Calculations on BaSrLaNbO₆ (Cm, No. 8) with GAM (remark: doubtful: it includes the strain energy of another functional's geometry) yield an enthalpy of mixing ΔH_mix from the C2/m end members Ba₂LaNbO₆ and Sr₂LaNbO₆ of 4.480 meV atom⁻¹.